First-principles data

| Crystal | Symmetry | Method | Remark | Result |
|---|---|---|---|---|
| AlB2-type ZrB2 | - | optB86b-vdW | - | near-Fermi-level density of states (DOS, window half-width ≈ 0.4 eV) 0.105 states/eV per atom |
| MnReIr10 | C2/m | DFT-r2SCAN | - | near-Fermi-level density of states (DOS, window half-width ≈ 0.4 eV) 0.807 states/eV per atom; spin polarisation of the electronic states near the Fermi level 19.38 %; maximum zone-centre phonon frequency ω_max of the modelled cell 236.7 cm⁻¹; largest local spin magnetic moment μ_spin 3.542 μB; mixing enthalpy with respect to Cmmm MnIr5 and Cmmm ReIr5 -6.927 meV per atom |
| tetragonal CuNi2Co | P4/mmm, no. 123 | DFT-PBEsol | - | near-Fermi-level density of states (DOS, window half-width ≈ 0.4 eV) 1.350 states/eV per atom; spin polarisation of the electronic states near the Fermi level -68.84 %; maximum zone-centre phonon frequency ω_max of the modelled cell 299.1 cm⁻¹; largest local spin magnetic moment μ_spin 1.681 μB |
| tetragonal Zr4TiNb3Ge4 | I-42m, no. 121 | DFT-PBEsol | - | near-Fermi-level density of states (DOS, window half-width ≈ 0.4 eV) 0.564 states/eV per atom; GH 61.77 GPa; VRH Young's modulus 163.3 GPa; maximum zone-centre phonon frequency ω_max of the modelled cell 316.5 cm⁻¹; Voigt-Reuss-Hill Poisson ratio ν_VRH 0.322; longitudinal wave velocity of the polycrystalline aggregate 5.588 km s⁻¹ |
| tetragonal Pt8Ni2ZnHg | I4/mmm, no. 139 | optB88-vdW | - | near-Fermi-level density of states (DOS, window half-width ≈ 0.4 eV) 0.989 states/eV per atom; spin polarisation of the electronic states near the Fermi level -18.28 %; largest local spin magnetic moment μ_spin 0.778 μB |
| monoclinic ZrSc3Ag4Ga4 | C2/m, no. 12 | HISS | - | near-Fermi-level density of states (DOS, window half-width ≈ 0.4 eV) 0.458 states/eV per atom; mixing enthalpy with respect to P63/mmc ScAgGa and P63/mmc ZrAgGa 4.292 meV per atom |
| orthorhombic CuAgIn4Sn4 | Amm2, no. 38 | DFT-r2SCAN | doubtful: it relaxed to a cell whose proportions differ from the given one's by over 8% | near-Fermi-level density of states (DOS, window half-width ≈ 0.4 eV) 0.427 states/eV per atom; maximum zone-centre phonon frequency ω_max of the modelled cell 134.4 cm⁻¹; mixing enthalpy with respect to Fmm2 AgIn2Sn2 and Fmm2 CuIn2Sn2 6.950 meV per atom |
| monoclinic NbSO | Pm, no. 6 | TM | - | near-Fermi-level density of states (DOS, window half-width ≈ 0.4 eV) 0.446 states/eV per atom |
| MnCo2Ga3 | P4/mmm | r2SCAN-L | - | near-Fermi-level density of states (DOS, window half-width ≈ 0.4 eV) 0.471 states/eV per atom; spin polarisation of the electronic states near the Fermi level -7.29 %; largest local spin magnetic moment μ_spin 2.557 μB |
| hexagonal MoH | P63/mmc, no. 194 | DFT-PBEsol | - | near-Fermi-level density of states (DOS, window half-width ≈ 0.4 eV) 0.478 states/eV per atom; maximum zone-centre phonon frequency ω_max of the modelled cell 1107 cm⁻¹ |
| cubic OsSe2 | Pa-3, no. 205 | DFT (LDA) | - | near-Fermi-level density of states (DOS, window half-width ≈ 0.4 eV) 0.473 states/eV per atom |
| Y2AgAu3In2 | P-4m2 | TM | - | near-Fermi-level density of states (DOS, window half-width ≈ 0.4 eV) 0.379 states/eV per atom; mixing enthalpy with respect to Fm-3m YAg2In and Fm-3m YAu2In -5.658 meV per atom |
| tetragonal K2TiH5 | P4/mmm, no. 123 | DFT-PBEsol | - | near-Fermi-level density of states (DOS, window half-width ≈ 0.4 eV) 0.492 states/eV per atom |
| tetragonal BeCuAgSnTe4 | I-4, no. 82 | PBEsol+D3(BJ) | - | near-Fermi-level density of states (DOS, window half-width ≈ 0.4 eV) 0.275 states/eV per atom |
| orthorhombic SrPd2Pt2Ag | Imm2, no. 44 | DFT-r2SCAN | - | near-Fermi-level density of states (DOS, window half-width ≈ 0.4 eV) 0.556 states/eV per atom; maximum zone-centre phonon frequency ω_max of the modelled cell 246.3 cm⁻¹; mixing enthalpy with respect to F-43m SrPd4Ag and F-43m SrPt4Ag -4.508 meV per atom |
| orthorhombic Ti2Cd | Fmmm, no. 69 | DFT-r2SCAN | - | near-Fermi-level density of states (DOS, window half-width ≈ 0.4 eV) 0.679 states/eV per atom |
| triclinic AgSO4 | P-1, no. 2 | OFR2 | - | near-Fermi-level density of states (DOS, window half-width ≈ 0.4 eV) 0.314 states/eV per atom |
| Mg8Ir2MnCu | P422 | vdW-DF-cx | not the ground state | near-Fermi-level density of states (DOS, window half-width ≈ 0.4 eV) 0.532 states/eV per atom; spin polarisation of the electronic states near the Fermi level -37.51 %; largest local spin magnetic moment μ_spin 3.789 μB |
| orthorhombic CrTiHfN3 | Imm2, no. 44 | LAK | - | near-Fermi-level density of states (DOS, window half-width ≈ 0.4 eV) 0.331 states/eV per atom; spin polarisation of the electronic states near the Fermi level -14.76 %; largest local spin magnetic moment μ_spin 2.806 μB |
| Hf2Ta3NbN6 | P-6m2 | DFT (LDA) | - | near-Fermi-level density of states (DOS, window half-width ≈ 0.4 eV) 0.267 states/eV per atom |
| Ir4Ni | I4/m | PBEsol+SOC | - | near-Fermi-level density of states (DOS, window half-width ≈ 0.4 eV) 1.164 states/eV per atom |
| Sc2MnNiAu8 | I4/mmm | DFT-HSE06 | - | near-Fermi-level density of states (DOS, window half-width ≈ 0.4 eV) 0.341 states/eV per atom; spin polarisation of the electronic states near the Fermi level -11.90 %; largest local spin magnetic moment μ_spin 4.481 μB |
| rhombohedral Au6TeO6 | R-3, no. 148 | DFT-r2SCAN | - | near-Fermi-level density of states (DOS, window half-width ≈ 0.4 eV) 0.227 states/eV per atom |
| orthorhombic TaTi2Fe3Co3Si3 | Imm2, no. 44 | DFT-PBEsol | - | near-Fermi-level density of states (DOS, window half-width ≈ 0.4 eV) 0.526 states/eV per atom; spin polarisation of the electronic states near the Fermi level 64.37 %; GH 93.09 GPa; VRH Young's modulus 247.5 GPa; maximum zone-centre phonon frequency ω_max of the modelled cell 362.1 cm⁻¹; largest local spin magnetic moment μ_spin 0.779 μB |
| cubic Ga4Sb3P | P-43m, no. 215 | DFT (LDA) | - | near-Fermi-level density of states (DOS, window half-width ≈ 0.4 eV) 0.052 states/eV per atom; mixing enthalpy with respect to F-43m GaP and F-43m GaSb 42.74 meV per atom |
| TaNb5N6 | P-62m | rMS-RPBEl | - | near-Fermi-level density of states (DOS, window half-width ≈ 0.4 eV) 0.203 states/eV per atom |
| trigonal Ti2TaAlC2 | P3m1, no. 156 | DFT (LDA) | - | near-Fermi-level density of states (DOS, window half-width ≈ 0.4 eV) 0.335 states/eV per atom |
| tetragonal Mg4Mn4SnSi2Ge | I4mm, no. 107 | DFT-PBEsol | - | near-Fermi-level density of states (DOS, window half-width ≈ 0.4 eV) 0.552 states/eV per atom; spin polarisation of the electronic states near the Fermi level -16.44 %; maximum zone-centre phonon frequency ω_max of the modelled cell 358.7 cm⁻¹; largest local spin magnetic moment μ_spin 2.033 μB; mixing enthalpy with respect to I4mm Mg4Mn4Si3Ge and I4mm Mg4Mn4Sn3Ge 20.07 meV per atom |
| YZrZnCd | I4/mmm | DFT-PBEsol | - | near-Fermi-level density of states (DOS, window half-width ≈ 0.4 eV) 0.868 states/eV per atom; GH 30.65 GPa; VRH Young's modulus 81.99 GPa; maximum zone-centre phonon frequency ω_max of the modelled cell 192.6 cm⁻¹; mixing enthalpy with respect to P4/mmm YZrZn2 and P4/mmm YZrCd2 27.91 meV per atom; Voigt-Reuss-Hill Poisson ratio ν_VRH 0.338 |
| cubic Y3SnAs4 | Pm-3m, no. 221 | OFR2 | - | near-Fermi-level density of states (DOS, window half-width ≈ 0.4 eV) 0.245 states/eV per atom |
| monoclinic Sr4Sn2Si3Ge | Cm, no. 8 | DFT-PBEsol | - | near-Fermi-level density of states (DOS, window half-width ≈ 0.4 eV) 0.407 states/eV per atom; GH 29.97 GPa; VRH Young's modulus 74.11 GPa; maximum zone-centre phonon frequency ω_max of the modelled cell 407.4 cm⁻¹; mixing enthalpy with respect to Cmmm Sr2SnGe2 and Cmmm Sr2SnSi2 1.586 meV per atom; Voigt-Reuss-Hill Poisson ratio ν_VRH 0.236 |
| Y3AlO | Pm-3m | r2SCAN+rVV10 | - | near-Fermi-level density of states (DOS, window half-width ≈ 0.4 eV) 0.574 states/eV per atom |